DFT results

A-La2O3, chromium-on-lanthanum substitution by DFT (r2SCAN) → nearest-neighbor Cr-O distance (charge state +3) 1.64 Å, off-centre displacement of the Cr atom at charge +3 0.74 Å, nearest-neighbor Cr-O distance (charge state +2) 1.67 Å, off-centre displacement of the Cr atom at charge +2 0.75 Å, nearest-neighbor Cr-O distance (charge state +1) 1.78 Å, off-centre displacement of the Cr atom at charge +1 0.72 Å
BPSG with an atomic ratio B:P:Si = 3:2:14 (modeled as Si28B6P4O75), reaction Si-O + HF → Si-F + H-O of one molecule with one Si-O bond, one bond selected for low E_TS, r = 1.6 Å, CN(attacked Si) = 4 O, CN(leaving O) = 2 Si, θ(Si–O–Si) = 138° by r²SCAN on r²SCAN+rVV10 geometries (remark: not checked against measurements; the glass is a bond-switching model) → ΔE(free molecule + empty glass → pre-reaction complex) -0.25 eV
PCl3/β-Si3N4(0001) with 6.0 NH2 and 6.0 NH per nm², molecularly adsorbed at 0.67 per nm² by RPBE-D3//r²SCAN+rVV10 (remark: not checked against measurements) → adsorption energy E_ads (negative = exothermic) -0.78 eV
amorphous ZrO2 on amorphous Al2O3, O atom (bonded to 3 Al at 1.75 to 1.98 Å; 4.5 Å from the defect's centre; 1.9 Å into the amorphous Al2O3 from the interface) at an O vacancy (charge 0; 0.6 Å into the amorphous ZrO2 from the interface) in a stack by hybrid DFT (HSE06) (remark: one small model of the interface) → q_O (IAO, ground state) -0.91 e
reaction TiCpCl* → TiCl* + (Cp)* on Al-terminated γ-TiAl(110) by harmonic transition-state theory on rev-vdW-DF2 (remark: this method missed its lab check on barriers; the saddle has no imaginary mode on a rigid slab) → log10 of the forward rate constant in s⁻¹ at 200 °C -4.9, log10 of the forward rate constant in s⁻¹ at 300 °C -1.6, log10 of the forward rate constant in s⁻¹ at 400 °C 0.6, log10 of the backward rate constant in site⁻¹ s⁻¹ at 300 °C and unit coverages 9.7
AlMe3 adsorbed on amorphous SiO2 with 4.1 F per nm², molecularly adsorbed at 0.69 per nm² by CCSD(T)-corrected RPA+rSE//r²SCAN+rVV10 (remark: not checked against measurements; one small patch, and a learned potential made the glass; counts from the monomer, though the vapour can be largely dimers; the surface is metastable, as it has a lower form; at best metastable, as a reacted form is lower in r2SCAN+rVV10) → adsorption energy E_ads (negative = exothermic) -0.49 eV
Cl-terminated Si(100)-(2×1) (one Cl per dimer atom), etch step (*Si)2(*SiCl)SiCl + HCl(g) → (*Si)2SiCl2 + *SiHCl (HCl breaking the Si-Si dimer bond; doped with P; P in place of a subsurface Si, two bonds from the site), 1.18 nm² supercell by rev-vdW-DF2//r²SCAN+rVV10 (remark: r2SCAN+rVV10 missed its lab check on barriers; a state is metallic, and so sensitive to the k-mesh; for very heavy doping, and the dopant's effect is uncertain by about 0.1 eV) → reaction barrier measured from the adsorbed initial state 1.51 eV, TS energy relative to isolated reactants 1.37 eV, reverse activation energy 1.38 eV, overall energy barrier (largest rise from any state to a later one) 1.51 eV
SiH(NMe2)3 adsorbed on bare β-Ga2O3(010), molecularly adsorbed at 0.73 per nm² by r²SCAN+rVV10 (remark: the surface is metastable, as it has a lower form; at best metastable, as a reacted form is lower in r2SCAN+rVV10) → net Bader charge of the adsorbate 0.38 e, vacuum-level change caused by the adsorbate -1.08 eV
bare Cu(111) versus amorphous Si3N4 with 4.3 NH2 and 4.3 NH per nm², initial uptake of bis(cyclopentadienyl)cobalt with no inhibitor, precursor at 10 Pa by transition-state theory on optB88-vdW//r²SCAN+rVV10 (no better than guessing on published processes) (remark: r2SCAN+rVV10 missed its lab check on sticking probabilities; first steps on ideal surfaces, not a film's selectivity; one patch of a glass that a learned potential made; the slab has a lower form; this approach missed its lab check on selectivity; uptake on Cu(111) may be too high; uptake on Si3N4 may be too low) → log10 of the uptake rate ratio of Cu(111) to Si3N4 at 150 °C 10.4, log10 of the uptake rate ratio of Cu(111) to Si3N4 at 250 °C 8.7, log10 of the uptake rate ratio of Cu(111) to Si3N4 at 350 °C 6.5
gas-phase reaction GaEt → Ga + Et by r²SCAN-D4//PBE0-D3(BJ) (remark: not checked against measurements) → BDE at 298 K 215.8 kJ mol⁻¹
clean W(110) surface, reaction HfI4 → HfI3* + I* at a full inhibitor layer of pyridine (bound by pyridine → C5H4N* + ½ H2; 4.7 per nm²), less one molecule per cell,, 1.48 nm² surface unit cell by optB88-vdW//r²SCAN+rVV10 (remark: not checked against measurements; the inhibitors move aside, over an unknown barrier) → reaction energy before product desorption, relative to the separated reactants -1.94 eV
SnO2 (P42/mnm) heavily doped with W to 1.7×10²¹ cm⁻³ (6.25% substitution of Sn), non-SOC calculation, ordered array of neutral impurities, host at its undoped r2SCAN lattice constants by HSE06 on r²SCAN geometries (remark: not checked against measurements; dopant states pin the Fermi level, so the carrier count is an estimate) → mean energy of the second-lowest majority-spin W d level in the conduction band (above the valence band edge) 5.52 eV, bottom of the second-lowest majority-spin W d level in the conduction band (above the valence band edge) 5.48 eV, top of the second-lowest majority-spin W d level in the conduction band (above the valence band edge) 5.56 eV, filling of the second-lowest majority-spin W d level in the conduction band 0.0 %, share on W of the second-lowest majority-spin W d level in the conduction band 77 %
m-phase HfO2 (P21/c) containing aluminum at 3.12% and tantalum at 3.12% of all cations, cell and ions relaxed to zero stress, single Hf30AlTaO64 SQS cell by hybrid DFT (HSE06) (remark: not checked against measurements) → shortest edge length of the pseudo-cubic unit cell 5.111 Å, intermediate axis length of the pseudocubic unit cell 5.147 Å, longest cell edge in the pseudocubic setting 5.300 Å
reaction Al(C2H5)(acac)* → Al(acac)* + C2H5* on Al/Ir-terminated IrAl(110), acac: acetylacetonate by RPBE//rev-vdW-DF2 (remark: the top lies below the separated reactants or products) → activation energy (E_a) relative to the adsorbed reactant state -0.08 eV
gas-phase dissociation Si(NH2)(OMe)3⁺ → Si(OMe)3⁺ + NH2 by ωB97M-V//ωB97X-D3(BJ) (remark: not checked against measurements) → D(0 K) 1.95 eV
amorphous indium gallium zinc oxide with an atomic ratio of In:Ga:Zn = 2:1:3, O atom (bonded to 1 In and 3 Zn at 1.88 to 2.31 Å), melt-quench model no. 1, without defects by LAK on r²SCAN geometries (remark: such values missed their lab check; a learned potential made the glass) → nuclear quadrupole coupling constant C_Q of ¹⁷O -3.22 MHz
NO adsorption on clean Ia-3 Y2O3(111), molecularly adsorbed at 0.52 per nm² by r²SCAN+rVV10 (remark: not checked against measurements) → adsorption energy E_ads (negative = exothermic) -0.63 eV
SiH2Cl2 adsorbed on bare α-Al2O3(0001), coverage 0.73 per nm², reacted: split into SiH2 (on O) and 2 × Cl (on Al), 2 Si-Cl bonds opened by ωB97M-V//r²SCAN+rVV10 (remark: not checked against measurements; other products may be lower) → adsorption energy of the reacted state relative to the gas-phase molecule (negative if exothermic) -3.16 eV
isolated neutral Ar–Nb atom pair, lowest-lying state found, classical elastic scattering, repulsive part of the interaction, vs. relative kinetic energy by scalar-relativistic MP2 (remark: not checked against measurements) → transport cross-section σ_tr at E = 100 eV 4.17 Å², transport cross-section σ_tr at E = 300 eV 2.48 Å², transport cross-section σ_tr at E = 1000 eV 1.25 Å², transport cross-section σ_tr at E = 3000 eV 0.599 Å²
an extra H atom in amorphous Ti37Al27C36, in one cell, at the highest saddle of the easiest endless path, with nearby atoms Al 1.66, Ti 1.83, C 2.14 Å away, without zero-point energy by PBEsol on rescaled r²SCAN geometries (remark: not checked against measurements; for H in metallic glasses such barriers are mostly above the measured ones; a learned potential made the glass) → per-atom activation energy of the permeation coefficient with H2 gas as the reference state 0.50 eV, activation barrier for diffusion 1.08 eV
AlClI2_ads → AlI2_ads + Cl_ads on aluminum-terminated theta-phase CuAl2(001) by harmonic transition-state theory on optB88-vdW//rev-vdW-DF2 (remark: the same calculation in rev-vdW-DF2 missed its lab check on barriers) → log10 of the forward rate constant in s⁻¹ at 200 °C 9.1, log10 of the forward rate constant in s⁻¹ at 300 °C 9.7, log10 of the forward rate constant in s⁻¹ at 400 °C 10.1, log10 of the backward rate constant in site⁻¹ s⁻¹ at 300 °C and unit coverages 9.0, log10 of the reaction probability per gas-surface collision at 300 °C 0.0
polar orthorhombic HfO2 (Pca2_1), oxygen vacancy, charge +1, spin 1/2, on the O site with 3 Hf at a mean 2.10 Å, about C1 symmetry, nucleus: O with 3 Hf at 2.01 to 2.19 Å, 3.73 Å from the atom with the most spin by PBEsol on HSE06 geometries (remark: the electron may be partly the host's own) → ¹⁷O isotropic hyperfine coupling constant -6.91 MHz, anisotropic part b of the ¹⁷O hyperfine interaction (A∥ = a_iso + 2b) -1.95 MHz, ¹⁷O nuclear quadrupole coupling e²Qq/h 1.62 MHz, Voronoi spin population of the atom 0.036 electrons
amorphous indium gallium zinc oxide with an atomic ratio of In:Ga:Zn = 2:1:2, Ga atom (bonded to 4 O; to 5 O without the defect; 3.04 Å from the defect) at interstitial H (charge -1; as a hydroxyl; nearest metals Zn at 2.5 Å, In at 2.7 Å, Ga at 2.7 Å, Ga at 2.9 Å and Ga at 3.0 Å) by DFT (r2SCAN) (remark: such values missed their lab check; a learned potential made the glass; it may ionize in a larger cell; metals trap two of the electrons, and in HSE06 such forms are almost never as stable as charge +1; includes a lasting rearrangement of the glass) → C_Q (e²qQ/h) of ⁷¹Ga 31.2 MHz, EFG asymmetry parameter η 0.34
ZB Ga0.75Sc0.25N containing 16.7% aluminum (cation basis), cell and ions relaxed to zero stress, single Ga28Sc12Al8N48 SQS cell by HSE06 on r²SCAN+rVV10 geometries (remark: not checked against measurements) → VBO vs. wurtzite phase, anion-site alignment -0.12 eV, ΔE_c relative to wurtzite (anion-aligned) -0.21 eV